According to B2GP-PLYP-D3(BJ)//ωB97X-D3(BJ), the gas-phase dissociative ionization e⁻ + Zr(MeCp)Me(OMe) → Zr(MeCp)Me⁺ + OCH3 + 2 e⁻ (remark: not checked against measurements) has a thermochemical onset at 0 K of 10.85 eV.
At the r²SCAN-D4//ωB97X-D3(BJ) level, dissociative electron ionisation of an isolated AsO₂I molecule into AsO₂⁺, atomic iodine and 2 outgoing electrons (remark: not checked against measurements) shows a thermochemical onset at 0 K of 12.40 eV.
According to r²SCAN-D4//ωB97X-D3(BJ), the process HfF₂(OH)₂(g) + e⁻ → HfF(OH)₂(g) + F⁺(g) + 2e⁻ (remark: not checked against measurements) has a thermochemical onset at 0 K of 24.42 eV.
According to B2GP-PLYP-D3(BJ)//ωB97X-D3(BJ), the electron-impact fragmentation of Ir(CO)(N₂) gas into the anion Ir(N₂)⁻ and the cation CO⁺ (remark: not checked against measurements; a ground state's spin is unsure) has a thermochemical onset at 0 K of 15.58 eV.